DFT results

## gallium antimonide (GaSb) (F-43m), stretched along [111] with all other stress components relaxed to a constant 2 GPa hydrostatic tension, stress and strain in excess of their hydrostatic values
RPBE results
remark: not checked against measurements
theoretical tensile strength, taken at the first true-stress peak: 4.88 GPa
engineering tensile strain at peak stress: 11.9 %

## ZnS (P63mc), wurtzite structure, in tension along [10-10], other stresses relaxed
RPBE results
remark: the same calculation in r2SCAN missed its lab check
theoretical tensile strength, taken at the first true-stress peak: 8.30 GPa

## rhodium silicide (RhSi) (P213), B20 structure, tension along [100], transverse stresses relaxed
r2SCAN results
remark: this method missed its lab check
theoretical tensile strength, taken at the first true-stress peak: 7.69 GPa
ideal strength to Young's modulus ratio: 0.033

## SiC (F-43m), relaxed [100] tensile loading at a fixed hydrostatic pressure of 4 GPa, with the pressurized crystal as the stress and strain reference
RPBE results
remark: not checked against measurements
theoretical tensile strength, taken at the first true-stress peak: 92.5 GPa
engineering tensile strain at peak stress: 32.5 %